r2SCAN+D3(BJ) gives a 2D form of Sb₂SSeTe (C2/m, monoclinic) (thickness 1 layer) a conduction band minimum below the vacuum level of 4.55 eV.
HSE06 predicts that the (110) surface of VGaO3 (Cmcm) (9.0 Å film) (remark: not the ground state; doubtful: the cell's symmetry or starting geometry may have kept it from a lower structure) has a conduction band minimum below the vacuum level of 4.35 eV.
r2SCAN predicts that the (100) surface of KLiCrO4 (I-4) (8.3 Å film) has a conduction band minimum below the vacuum level of 3.98 eV.
HSE12s predicts that a (110)-oriented surface of gallium orthotantalate (GaTaO₄) (C2/m, monoclinic) (thickness t = 3.6 Å) has a conduction band minimum below the vacuum level of 3.13 eV.
HSE06 predicts that BiBaS₂F (100) (P4/nmm, tetragonal) (thickness t = 6.3 Å) has a conduction band minimum below the vacuum level of 4.01 eV.
r2SCAN+D3(BJ) predicts that a 2D form of BiSb₃Te₆ (Pm, monoclinic) (thickness 1 layer) has a conduction band minimum below the vacuum level of 4.21 eV.
r2SCAN predicts that ordered Cs₀.₈K₀.₂Au (110) (P4/mmm, tetragonal) (thickness t = 5.9 Å) has a conduction band minimum below the vacuum level of 1.88 eV.
PBEsol predicts that a 2D form of SnTeS₄ has a conduction band minimum below the vacuum level of 5.18 eV.
HSE06 predicts that AuLaS₂ (001) (Pmma, orthorhombic) (thickness t = 11.5 Å) has a conduction band minimum below the vacuum level of 3.39 eV.
PBEsol gives a (11-20)-oriented surface of caesium hexafluorobromate (CsBrF₆) (R-3m, rhombohedral) (thickness t = 11.5 Å) a conduction band minimum below the vacuum level of 4.42 eV.
HISS predicts that the (110) surface of Cs2NaFeCl6 double perovskite (Fm-3m) (14.5 Å film) has a conduction band minimum below the vacuum level of 4.51 eV.
r2SCAN gives the (010) surface of CuPdBiSe3 (P212121) (4.0 Å film) a conduction band minimum below the vacuum level of 4.91 eV.
HSE06 gives CrBaS₂ (100) (P4/nmm, tetragonal) (thickness t = 4.5 Å) (remark: doubtful) a conduction band minimum below the vacuum level of 2.83 eV.
PBEsol+D3 predicts that a (001)-oriented surface of stannic oxide (SnO₂) (Pnma, orthorhombic) (thickness t = 16.9 Å) has a conduction band minimum below the vacuum level of 6.51 eV. When SnO2 (P42/mnm) is measured, the electron affinity is 4.8 eV.
PBEsol predicts that TlRuF₆ (11-20) (R-3m, rhombohedral) (thickness t = 11.5 Å) has a conduction band minimum below the vacuum level of 7.00 eV.
HSE06 predicts that the (010) surface of CsAgSe4 (P212121) (8.9 Å film) (remark: doubtful: the cell's symmetry or starting geometry may have kept it from a lower structure) has a conduction band minimum below the vacuum level of 3.74 eV.